Calculated properties

PtS4Sn (space group P3m1) (-2.4% strain along [11-20], no Poisson relaxation) was studied in PBE+D3(BJ), where its strain-induced change in total energy equals 6.165 meV/atom and its applied uniaxial stress (σ > 0 for tension) equals -3.982 GPa.
tetragonal NaNbO3 (space group P4/mbm) (-1% biaxial strain in the (110) plane) was studied in CHGNet 0.3.0 (machine-learned potential), where its strain-induced change in total energy equals 3.071 meV/atom and its mean in-plane stress (negative in compression) equals -3.911 GPa.
Ga3InSe2Te2 (space group P3m1) ((0001) in-plane biaxial strain of -2.4%) was studied in vdW-DF-cx, where its strain-induced change in total energy equals 9.876 meV/atom and its mean in-plane stress (negative in compression) equals -2.385 GPa.
Within rigid-ion Morse (force field), Mg2O3Zn (space group I4/mmm) ((001) in-plane biaxial strain of +1.5%) is found to have a strain-induced change in total energy of 4.042 meV/atom and a mean in-plane stress (negative in compression) of 4.429 GPa.
Within CHGNet 0.3.0 (machine-learned potential), Co4Fe7Ni3 (space group P4/mmm) (ε_[001] = -2.25%, uniaxial) is found to have a strain-induced change in total energy of 1.476 meV/atom and an applied uniaxial stress (σ > 0 for tension) of -2.065 GPa.
Within non-SCC DFTB+LJ (tight binding), a sheet of MoS2 (under an in-plane biaxial strain of +1%) is found to have a strain-induced change in total energy of 4.041 meV/atom and a mean in-plane 2D stress (positive = tensile) of 2.068 N/m.
Al3CuPt (space group P3m1) ((0001) in-plane biaxial strain of +1%) was studied in PET-OMAD-S (machine-learned potential), where its strain-induced change in total energy equals 2.324 meV/atom and its mean in-plane stress (negative in compression) equals 2.382 GPa.
CoFe3Ni5Pt3 (space group Pmm2) ((001) plane strained biaxially by -2.25%, remaining dimensions unchanged) was studied in EAM (force field), where its strain-induced change in total energy equals 15.48 meV/atom and its mean in-plane stress (negative in compression) equals -9.966 GPa.